First-principles data

## Zn<sub>3</sub>NiZr<sub>2</sub> (space group P6<sub>3</sub>/mmc)
DFT (PBEsol) results
remark: without LO-TO splitting
highest optical phonon frequency at Γ: 295 cm-1

## Sn<sub>4</sub>AuSb<sub>2</sub> (100) (space group C2/m), 17.8 Å thick layer
DFT (r2SCAN) results
mean distance to the closest neighbouring atom: 2.805 Å
slab thickness between the outermost nuclei: 16.21 Å
minimum atomic pair distance r<sub>min</sub>: 2.715 Å

## Pt<sub>2</sub>IrRuLa<sub>8</sub> (space group P2/m), neutral Ru<sub>Pt</sub>, calculated in a cell of 24 atoms
DFT (r2SCAN) results
mean radial shift ⟨Δr⟩ of the defect's first neighbours (negative if inward): -0.104 Å
largest atomic shift in the host crystal: 0.199 Å

## AlPtLu (space group Pnma)
r2SCAN+SOC results
electronic density of states near the Fermi level (within about 0.4 eV): 0.422 states/eV per atom

## RbScHgBr6 (space group P312), (11-20) surface, 7.1 Å film
HSEsol results
remark: doubtful: it includes the strain energy of another functional's geometry
E<sub>surf</sub>: 0.08 J/m2

## GaPt<sub>4</sub>Ca<sub>2</sub>Si<sub>3</sub> (space group C222)
DFT (PBEsol) results
electronic density of states near the Fermi level (within about 0.4 eV): 0.489 states/eV per atom

## Ti2Ag5 (space group I4/mmm)
SevenNet-0 (machine-learned potential) results
volume: 17.8 Å3/atom

## Hg<sub>3</sub>CdS<sub>2</sub>TeSe (space group Amm2)
PET-MAD-S 1.6 (machine-learned potential) results
compression modulus: 48 GPa

## ordered ZnS<sub>0.75</sub>Te<sub>0.25</sub> (11-20) (space group R3m), 7.8 Å thick layer
HSE12s+SOC results
ionization energy: 5.98 eV

## Fr<sub>3</sub>OI (10-10) (space group P6<sub>3</sub>/mmc), 14.1 Å thick layer
DFT (r2SCAN) results
calculated electronic band gap: 1.78 eV

## MnTe4 (space group P4/mcc)
PET-OMat-S (machine-learned potential) results
remark: not the ground state
single-crystal elastic constant C11: 59.07 GPa
single-crystal elastic constant C12: 13.57 GPa
single-crystal elastic constant C13: 11.89 GPa
single-crystal elastic constant C33: 93.64 GPa
single-crystal elastic constant C44: -1.98 GPa
highest zone-center phonon frequency of the computed cell: 171.1 cm-1

## La<sub>3</sub>N<sub>2</sub>S (space group P-3m1), neutral C<sub>i</sub>, 24-atom simulation cell, with respect to the elemental phases
DFT (r2SCAN) results
defect formation energy: 0.84 eV

## VOF2 (space group Cc), Fe substituting for V, 1 in 8
HISS results
calculated energy gap between occupied and unoccupied states: 3.533 eV
total spin moment m<sub>s</sub> of the cell: 11 Bohr magnetons
largest atomic spin magnetic moment: 4.192 Bohr magnetons

## NiPt<sub>2</sub>Fe (space group P4mm), Mn<sub>Fe</sub>, site fraction 1/8
DFT (r2SCAN) results
remark: doubtful: the cells may differ in a second way, such as a distortion that only some of them made, so their differences needn't come from the stated change
electronic density of states near the Fermi level (within about 0.4 eV): 0.757 states/eV per atom
total spin moment m<sub>s</sub> of the cell: 37.66 Bohr magnetons

## Pd<sub>6</sub>Pt<sub>2</sub>V (space group Fmmm), neutral vanadium on the Pd site (next to 8 Pd, 3 Pt and 1 V), 27-atom simulation cell, with respect to the elemental phases
PET-OMat-S (machine-learned potential) results
defect formation energy: -0.89 eV

## Hf<sub>6</sub>CO<sub>2</sub> (space group P-31m)
vdW-DF3-opt1 results
volume: 15.2 Å3/atom

## ReMoSe<sub>4</sub> (space group Pmmn), 2D sheet, layer count 2
HSE06+D3(BJ) results
WF: 4.30 eV

## BaCoGe (space group P4/nmm)
DFT (r2SCAN) results
electronic density of states near the Fermi level (within about 0.2 eV): 0.548 states/eV per atom
spin polarisation in the vicinity of the Fermi level: -34.11 %
largest atomic spin magnetic moment: 0.054 Bohr magnetons

## Nb<sub>6</sub>CP<sub>2</sub> (110) (space group C2/m), 6.3 Å thick layer
DFT (r2SCAN) results
mean distance to the closest neighbouring atom: 2.284 Å
slab thickness between the outermost nuclei: 5.363 Å
minimum atomic pair distance r<sub>min</sub>: 2.047 Å

## GaIn<sub>2</sub>As<sub>2</sub>Sb (100) (space group I-4m2), 6.4 Å thick layer
vdW-DF2 results
remark: doubtful: it includes the strain energy of another functional's geometry
E<sub>surf</sub>: 0.41 J/m2

## IrCo2Pt (space group P4/nmm), (100) surface, 5.6 Å film
DFT (r2SCAN) results
total magnetic moment per atom: 1.30 Bohr magnetons per atom

## Hg<sub>2</sub>CdSe<sub>3</sub> (010) (space group Cc), 13.0 Å thick layer
SevenNet-l3i5+D3(BJ) (machine-learned potential) results
E<sub>surf</sub>: 0.37 J/m2

## RhNi4Cu4 (space group I4/mmm), (110) surface, 10.7 Å film
hybrid DFT (HSE06) results
calculated electronic band gap: 0.00 eV

## Ba3PbCa4Te8 (space group I4/mmm)
hybrid DFT (HSE06) results
theoretical density: 5.004 g/cc
mean distance to the closest neighbouring atom: 3.311 Å
lattice parameter a: 9.456 Å
lattice parameter c: 13.36 Å
mean bond length at the Ba site for 6-fold coordination: 3.370 Å
mean bond length at the Pb site for 6-fold coordination: 3.260 Å

## trigonal potassium lead tin arsenide K₂PbSnAs₂(11-20) surface (space group P3m1, No. 156), 8.4 Å film
DFT (PBEsol) results
E<sub>surf</sub>: 0.42 J/m2

## AuScSi (11-20) (space group P-6m2), 6.3 Å thick layer
DFT (PBEsol) results
E<sub>surf</sub>: 1.65 J/m2

## SrCaGe (space group P4/nmm), (100) surface, 12.2 Å film
LAK results
calculated electronic band gap: 0.26 eV

## CuPd<sub>4</sub>Sr<sub>2</sub>Ge<sub>3</sub> (space group P-4m2)
DFT (PBEsol) results
remark: doubtful: it relaxed to a cell whose proportions differ from the given one's by over 8%
electronic density of states near the Fermi level (within about 0.4 eV): 0.533 states/eV per atom

## ordered Mg<sub>0.5</sub>Cd<sub>0.5</sub>Te (space group R3m), Bi<sub>Mg</sub> (site 1 of 2), site fraction 1/8
DFT (r2SCAN) results
total spin moment m<sub>s</sub> of the cell: 1 Bohr magnetons
largest atomic spin magnetic moment: 0.419 Bohr magnetons

## NaCl-type NpTe
DFT (PBEsol) results
electronic density of states near the Fermi level (within about 0.4 eV): 3.428 states/eV per atom
spin polarisation in the vicinity of the Fermi level: 87.01 %
largest atomic spin magnetic moment: 3.877 Bohr magnetons

## Al<sub>3</sub>IrMg<sub>2</sub> (10-10) (space group P6<sub>3</sub>/mmc), 4.5 Å thick layer
DFT (r2SCAN) results
WF: 3.87 eV

## AuMgF<sub>5</sub> (space group P-1), neutral V<sub>Au</sub>, calculated in a cell of 28 atoms
WC results
calculated largest E<sub>g</sub> near the Fermi energy: 0.672 eV
calculated energy gap between occupied and unoccupied states: 0.459 eV